Calculated properties

We ran r²SCAN on cobalt aluminide in Pm-3m (under uniaxial compression along [111], all other stress components relaxed) (remark: past the first instability in r2SCAN) and found that its d_min(Co–Al) at peak stress (neighbor pairs of the unstrained lattice) is 1.71 Å, its max. Co-Al interatomic distance at max. stress (zero-strain neighbor list) is 2.53 Å, its minimum Co–Co distance at maximum stress among atoms that are neighbors in the unstrained crystal is 2.72 Å, its maximum Co-Co distance at maximum stress among pairs that are neighbors at zero strain is 2.72 Å, its minimum Al–Al distance at maximum stress among atoms that are neighbors in the unstrained crystal is 2.72 Å and its maximum Al-Al distance at maximum stress among pairs that are neighbors at zero strain is 2.72 Å.
We ran r²SCAN on Co substituting for Al at the Σ3 (112)[1-10] symmetric tilt grain boundary in L12 Al3Sc (0.61 solute atoms per nm²) and found that its shortest Co-Al contact is 2.52 Å, its shortest Co-Sc contact is 2.70 Å and its dilation normal to the GB plane relative to the clean GB is -0.03 Å.